Calculated properties

DFT-PBE gives a 2D sheet of Sn₄Se₄TeS₃ a CBM depth below vacuum of 5.2 eV. HSE06@PBE gives a 2D sheet of ZrPI (+1% biaxial strain in its plane) (remark: doubtful) a CBM depth below vacuum of 4.3 eV. PBE0@PBE predicts that a sheet of PtTe2 (+2.25% uniaxial strain along a shortest lattice vector) has a CBM depth below vacuum of 3.8 eV. DFT (LDA) predicts that a 2D sheet of molybdenum tungsten telluride (MoW₂Te₆) has a CBM depth below vacuum of 3.8 eV. HSE06@PBE gives a 2D sheet of hafnium tin sulfide (HfSn₃S₈) (-1% biaxial strain in its plane) a CBM depth below vacuum of 5.5 eV. DFT-PBEsol gives a 2D sheet of GST-124 (GeSb₂Te₄) (-2% biaxial strain in its plane) (remark: doubtful) a CBM depth below vacuum of 3.8 eV. DFT (r2SCAN) gives a sheet of W2Se3S a CBM depth below vacuum of 3.7 eV. HSE06@PBE gives a 2D sheet of W₃S₄Se₂ (+3% uniaxial strain along a shortest lattice vector) (remark: doubtful) a CBM depth below vacuum of 3.2 eV.